Simulation summary

When RhPt2 (I4_1/amd, No. 141) is calculated with r2SCAN+SOC (remark: doubtful: it includes the strain energy of another functional's geometry), the ΔE_f is -0.02 eV atom⁻¹.
When Ta2WO6 (P42/mnm) is calculated with DFT-PBEsol, the elastic modulus C33 is 442.6 GPa, the elastic modulus C44 is 115.0 GPa and the ν_VRH is 0.315.
We ran DFT-r2SCAN on a neutral vacant cesium site (Va_Cs) in Cs2TlCl5 (I4mm, No. 107) (32-atom cell, μ_i = μ_i(pure element)) and found that its formation energy is 5.96 eV.
We ran r2SCAN+SOC on a Ti2W2C3(001) slab (C2/m, No. 12) (t_film = 10.3 Å) (remark: doubtful: it includes the strain energy of another functional's geometry) and found that its surface energy γ is 2.74 J/m².